- SrZnF$_4$(112)/YOF(01$\bar{1}$2): r²SCAN+rVV10 with HSE06 band edges valence offset (film less substrate) -2.25 eV, conduction offset (film less substrate) -1.25 eV
- BaS(100)/Ca$_4$Bi$_2$O(001): r²SCAN+rVV10 with HSE06 band edges valence offset (film less substrate) -3.23 eV, conduction offset (film less substrate) -1.09 eV
- Na$_2$O(111)/Lu$_2$Si$_2$O$_7$(110): r²SCAN+rVV10 with HSE06 band edges valence offset (film less substrate) 1.07 eV, conduction offset (film less substrate) -2.06 eV
- I4/m CsAgO(101) on Pnma SrCaGe(101): r²SCAN+rVV10 with HSE06 band edges valence offset (film less substrate) -2.55 eV, conduction offset (film less substrate) -0.67 eV
- cubic CuI(110)/GaSb(110): r²SCAN+rVV10 with HSE06 band edges (remark: not checked against measurements) valence offset (film less substrate) -0.86 eV, conduction offset (film less substrate) 1.08 eV
- Pnna GeAsSe(001) on Fm-3m CsF(110): r²SCAN+rVV10 with HSE06 band edges valence offset (film less substrate) 1.06 eV, conduction offset (film less substrate) -4.01 eV
- Ge(111)/MgAl$_2$C$_2$(0001): r²SCAN+rVV10 with HSE06 band edges valence offset (film less substrate) 0.85 eV, conduction offset (film less substrate) -1.01 eV
- NdN(100)/SrS(100): r²SCAN+rVV10 with HSE06 band edges (remark: 4f levels left out) valence offset (film less substrate) 1.35 eV, conduction offset (film less substrate) -1.57 eV
- F-43m CdSe(110) on P-4m2 InGaAs2(112) [zincblende (110)], fit 2: r²SCAN+rVV10 with dielectric-dependent hybrid r²SCAN band edges (remark: not checked against measurements) valence offset (film less substrate) -1.15 eV, conduction offset (film less substrate) 0.02 eV
- InAs(110)/CuAlTe$_2$(110), coincidence cell 3: r²SCAN+rVV10 (remark: this method missed its lab check) valence offset (film less substrate) -0.22 eV, conduction offset (film less substrate) -1.75 eV
- Al$_2$Ge$_2$O$_7$(11$\bar{1}$)/YCuS$_2$(100): r²SCAN+rVV10 with HSE06 band edges valence offset (film less substrate) -2.98 eV, conduction offset (film less substrate) 0.02 eV
- I-42m Cu2HgGeS4(110) on Pnma GdAlO3(100): r²SCAN+rVV10 with HSE06 band edges (remark: 4f levels left out) valence offset (film less substrate) 1.57 eV, conduction offset (film less substrate) -4.18 eV
- CuGaS$_2$(110)/GaP(110): r²SCAN+rVV10 valence offset (film less substrate) 0.23 eV
- Ca$_2$ZnN$_2$(001)/MgGeP$_2$(001): r²SCAN+rVV10 with HSE06 band edges valence offset (film less substrate) -0.25 eV, conduction offset (film less substrate) -0.73 eV
- R-3m LaCuO2(11-20) on R-3c GaF3(11-20): r²SCAN+rVV10 with HSE06 band edges valence offset (film less substrate) 5.59 eV, conduction offset (film less substrate) 1.65 eV
- TaBO$_4$(100)/ZnGeAs$_2$(101): r²SCAN+rVV10 with HSE06 band edges valence offset (film less substrate) -4.15 eV, conduction offset (film less substrate) 0.12 eV
- Na$_3$AgO$_2$(110)/cubic CdS(110): r²SCAN+rVV10 with HSE06 band edges valence offset (film less substrate) 1.03 eV, conduction offset (film less substrate) 1.21 eV
- SrCaSi(001)/Y$_2$SiO$_5$(11$\bar{1}$): r²SCAN+rVV10 with HSE06 band edges valence offset (film less substrate) 5.03 eV, conduction offset (film less substrate) -0.69 eV
- hexagonal Si$_3$N$_4$(10$\bar{1}$0)/Bi$_2$Te$_2$Se(0001): r²SCAN+rVV10 with HSE06 band edges valence offset (film less substrate) -1.24 eV
- Pm-3m SrTiO3(110) on F-43m GaN(110): r²SCAN+rVV10 with HSE06 band edges valence offset (film less substrate) -1.36 eV, conduction offset (film less substrate) -1.03 eV [measured: the interface of GaN with SrTiO3: valence band offset = 0.1 eV (GaN's edge is the higher, MBE film, XPS), conduction band offset = 0.2 eV (GaN's edge is the higher, MBE film, XPS)]
- R-3m CuInO2(01-12) on P42/mmc PtS(110): r²SCAN+rVV10 with HSE06 band edges valence offset (film less substrate) -0.13 eV, conduction offset (film less substrate) -0.01 eV
- Ar(100)/AgCl(100): r²SCAN+rVV10 with HSE06 band edges valence offset (film less substrate) -4.78 eV, conduction offset (film less substrate) 3.27 eV
- MgSe(100)/SnSe$_2$(0001): r²SCAN+rVV10 with HSE06 band edges valence offset (film less substrate) 0.82 eV, conduction offset (film less substrate) 2.08 eV
- P4/nmm LaSF(001) on R-3m Ba3V2O8(0001): r²SCAN+rVV10 with HSE06 band edges valence offset (film less substrate) -0.70 eV, conduction offset (film less substrate) -3.69 eV
- InGaSb$_2$(100) [zincblende (110)]/rhombohedral BaTiO$_3$(11$\bar{2}$0): r²SCAN+rVV10 with HSE06 band edges valence offset (film less substrate) 3.05 eV, conduction offset (film less substrate) -0.51 eV
- CaF$_2$(110)/Sc$_2$Se$_3$(001): r²SCAN+rVV10 with HSE06 band edges valence offset (film less substrate) -5.19 eV, conduction offset (film less substrate) 3.05 eV
- CdSnAs$_2$(100)/MgGeAs$_2$(001): r²SCAN+rVV10 with HSE06 band edges (remark: not checked against measurements) valence offset (film less substrate) 0.26 eV, conduction offset (film less substrate) -1.06 eV
- LiB$_3$O$_5$(100)/RhF$_3$(01$\bar{1}$2): r²SCAN+rVV10 with HSE06 band edges valence offset (film less substrate) -1.90 eV, conduction offset (film less substrate) 3.32 eV
- Fm-3m MgO(100) on Fm-3m SrO(100): r²SCAN+rVV10 with HSE06 band edges valence offset (film less substrate) -0.55 eV, conduction offset (film less substrate) 1.37 eV
- NbFeSb(110)/AlInN$_2$(100) [wurtzite (11-20)]: r²SCAN+rVV10 with HSE06 band edges valence offset (film less substrate) 2.05 eV, conduction offset (film less substrate) 0.79 eV
- Ta$_2$O$_5$(100)/HfO$_2$(011) [Pbca]: r²SCAN+rVV10 with HSE06 band edges valence offset (film less substrate) -0.12 eV, conduction offset (film less substrate) -1.44 eV
- ZnTe(110)/cubic CdSe(110), coincidence cell 2: HSE06 (remark: this method missed its lab check) valence offset (film less substrate) 0.82 eV, conduction offset (film less substrate) 1.47 eV [measured: the interface of ZnTe with CdSe: valence band offset = 0.64 eV (in size), conduction band offset = 1.35 eV (ZnTe's edge is the higher, film)]